## an isolated pair of neutral Ag and Cd atoms, lowest electronic state found, relative to the separate atoms
scalar-relativistic CCSD(T) results
remark: not checked against measurements
energy relative to the separated atoms at R = 1.6 Å: 19.80 eV
energy relative to the separated atoms at R = 1.8 Å: 7.850 eV
energy relative to the separated atoms at R = 2 Å: 2.799 eV
energy relative to the separated atoms at R = 2.2 Å: 0.715 eV
energy relative to the separated atoms at R = 2.4 Å: -0.083 eV
energy relative to the separated atoms at R = 2.6 Å: -0.330 eV

## amorphous In-Ga mixed oxide with a molar In-to-Ga ratio of 1:2, Ga atom (bonded to 5 O; 3.70 Å from the defect) at an O vacancy (charge 0; the missing O was bonded to 2 In and 2 Ga; nearest metals Ga at 1.5 Å, In at 1.9 Å, In at 2.3 Å, Ga at 2.5 Å and Ga at 3.4 Å)
LAK on r²SCAN geometries results
remark: such values missed their lab check; a learned potential made the glass; the sign means little, as η is near 1
quadrupole interaction constant C_Q of the ⁷¹Ga nucleus: 9.4 MHz

## a-InGaZnO4 at a low density of 5.24 g/cm³, O atom (bonded to 2 In and 2 Zn; 3.42 Å from the defect) at an O vacancy holding two H (charge +2; as one H on metal and a hydroxyl; the missing O was bonded to 1 In, 1 Ga and 1 Zn; nearest metals Ga at 1.6 Å, Zn at 2.0 Å, Zn at 3.0 Å, In at 3.0 Å and In at 3.6 Å)
LAK on r²SCAN geometries results
remark: such values missed their lab check; a learned potential made the glass
oxygen-17 quadrupolar coupling C_Q: -1.49 MHz

## the gas-phase reaction MoO2Br2 + Si(OH)(OSiH3)3 → MoO2(OH)Br + SiBr(OSiH3)3, second reactant: a molecular model of a lone silanol; surface modeled: silica
ωB97X-D3(BJ) results
entropy of activation at 298 K and 1 bar (singlet pathway, from separated reactants): -224.6 J/(mol K)
zero-point energy correction to the activation enthalpy from separated reactants (singlet pathway): 3.6 kJ/mol

## alpha-alumina (R-3c), chromium-on-aluminum substitution, charge 0, spin 3/2, about C3 symmetry, nucleus: O with 3 Al at 1.85 to 1.99 Å and 1 Cr at 1.99 Å, 1.99 Å from the atom with the most spin, mean of 3 alike
PBEsol on HSE06 geometries results
¹⁷O Fermi contact term: 1.09 MHz
electron–nuclear dipolar coupling constant T for ¹⁷O (A∥ = A_iso + 2T): 1.24 MHz
¹⁷O quadrupole coupling constant: 2.34 MHz
atomic spin population (Voronoi partitioning): 0.021 electrons

## bare rutile TiO2(110), etch step ClF3(g) → ClF2 (on 1 O) + F (on 1 Ti) (ClF3 breaking its Cl-F bond), 1.15 nm² cell
r²SCAN+rVV10 results
remark: not checked against measurements; no saddle was found; sensitive to the slab's thickness; the barrier from the intact adsorbed state is unknown
activation barrier from the start of the path: 0.00 eV

## tetragonal lead titanate, zinc-on-lead substitution
r2SCAN meta-GGA results
shortest Zn–O separation, defect charge +1: 1.89 Å
magnitude of the Zn displacement from its lattice site for defect charge +1: 1.21 Å
shortest Zn–O separation, defect charge 0: 2.00 Å
magnitude of the Zn displacement from its lattice site for defect charge 0: 0.94 Å

## gaseous MoMeF4, name: tetrafluoro(methyl)molybdenum
CCSD(T)//ωB97X-D3(BJ) results
remark: not checked against measurements
IE_v: 9.62 eV
EA_vert: 1.96 eV
adiabatic electron affinity (AEA): 2.85 eV
anion VDE: 3.47 eV

## transfer of one hydrogen atom from adsorbed Mo(NH3)F6 to the Mo/N-terminated β-Mo2N(001) surface to leave adsorbed Mo(NH2)F6
RPBE//rev-vdW-DF2 results
remark: this method puts whole depositions too far uphill
reaction energy at infinite separation of the adsorbed species: 0.46 eV

## outward transport of oxygen atoms at the Al3Ta (110) facet terminated by aluminum, the most weakly bound atom of an adsorbed layer of 10.0 O atoms/nm² (7 per cell), with the others left on the surface, from its most stable site 2.15 to 5 Å deep to that up to 2.15 Å deep
RPBE on rescaled rev-vdW-DF2 geometries results
remark: not checked against measurements
overall activation barrier Ea (not ZPE-corrected): 0.14 eV

## gas-phase reaction SnMe3(CH2SiMe3) → SnMe3 + CH2SiMe3
ωB97M-V//PBE0-D3(BJ) results
DH_298 (bond dissociation enthalpy): 297.3 kJ/mol
ΔG (298 K, 1 bar): 238 kJ/mol
ΔG (500 K, 1 bar): 197 kJ/mol
ΔG (700 K, 1 bar): 156 kJ/mol

## gaseous MoCl4⁺, doublet, cation of: molybdenum tetrachloride
ωB97X-D3(BJ) results
Mo–Cl distance (center to ligand): 2.154 Å
θ_min(Cl–Mo–Cl): 108 °
largest Cl–Mo–Cl bond angle: 113 °

## Cu_4 cluster on the clean TiC(100) surface, unreacted with the surface
RPBE results
remark: the same calculation in r2SCAN+rVV10 missed its lab check
energy of the heaped or upright form less the flat-lying form: 0.14 eV

## HfO2 (amorphous, 6.7 surface OH per nm²), surface O atom (bonded to Hf, and to Ta of the adsorbate; accepting an H bond from O; 0.1 Å below the adsorbate-free surface's top heavy atom) beside intact adsorbed TaCl5, coverage 0.84 per nm²
r²SCAN on r²SCAN+rVV10 geometries results
remark: one small patch, and a learned potential made the glass; a bond of the surface opens
ground-state Bader charge of O: -1.19 e
QTAIM charge of O in the presence of the core hole, including the hole's charge: -0.75 e

## AlMe2(OiPr) adsorbed on α-cristobalite SiO2(101) with 4.9 Si-CH3 per nm², coverage 0.61 per nm², intact
HSE06-D3//r²SCAN+rVV10 results
remark: not checked against measurements; counts from the monomer, though the vapour can be largely dimers
E_ads (negative for stable adsorption): -0.58 eV

## tetragonal niobium trialuminide (NbAl3) (I4/mmm), cleavage along the (110) plane, D022 structure, cut between atomic planes 1.35 Å apart, with Al outermost on one side and Nb and Al on the other
r2SCAN meta-GGA results
surface broken bond density Db: 51.7 per nm²
longitudinal elastic constant normal to the plane: 333 GPa

## hexagonal niobium nitride (NbN) (P-6m2), copper diffusing by the vacancy mechanism, on Nb's site, paired with a vacancy of Nb
PBEsol on r²SCAN geometries results
remark: not checked against measurements; activation energies built on it missed their lab check
in-plane migration barrier, (001) plane: 2.39 eV
upper limit on the migration energy for diffusion in all three dimensions: 3.69 eV
maximum saddle-point energy of the dopant-moving jumps, with the lowest dopant–vacancy pair as zero: 0.87 eV

## Zn impurity at the Σ5 (210)[001] symmetric tilt grain boundary in face-centered cubic Ir, substituting on the most open Ir site, one solute atom per 0.83 nm²
r2SCAN meta-GGA results
remark: this method missed its lab check
segregation energy relative to a substitutional site in bulk Ir (negative = favorable segregation): -0.21 eV

## gaseous Li(OH), name: hydroxolithium
ωB97X-D3(BJ) results
Hirshfeld atomic charge of Li: 0.58 e
Hirshfeld charge on the hydroxyl group: -0.58 e

## reaction As(SH)3(g) + e⁻ → As(SH)2⁻(g) + SH(g)
B2GP-PLYP-D3(BJ)//ωB97X-D3(BJ) results
remark: not checked against measurements
0 K thermochemical threshold energy: 0.73 eV

## a Si dangling bond (backed by two Si and one Ge) near the interface of SiO2 on Si0.75Ge0.25(110) strained to Si, 0.9 Å into the Si0.75Ge0.25 from interface 2, Fermi level at the VBM of Si0.75Ge0.25, against H2 molecules
HSE06 hybrid DFT results
remark: one site in one model; not checked against measurements
formation energy of the defect in charge state +1 relative to the same site passivated by hydrogen: 1.08 eV
formation energy of the defect in charge state 0 relative to the same site passivated by hydrogen: 1.05 eV
formation energy of the defect in charge state -1 relative to the same site passivated by hydrogen: 1.94 eV

## extra S atom on the surface of free-standing pentagonal monolayer PdS2
rev-vdW-DF2 results
remark: not checked against measurements
E_form of the neutral defect relative to bulk α-S: 0.74 eV
ΔEf, neutral charge state, S-rich conditions: 0.74 eV
ΔEf, neutral charge state, Pd-rich conditions: 1.03 eV

## gas-phase dissociative ionization e⁻ + RuCpMe(CO)2 → RuCp(CO)2 + CH3⁺ + 2 e⁻
PBE0-D3(BJ)//ωB97X-D3(BJ) results
remark: not checked against measurements
0 K thermochemical threshold energy: 12.26 eV

## the reaction OSiO* → SiO* + O* on Si-terminated NbSi2(10-12)
rev-vdW-DF2 results
remark: this method missed its lab check; the surface itself rearranges; the barrier may be too low, as DFT didn't follow the whole path
Ea from the adsorbed reactant: 0.55 eV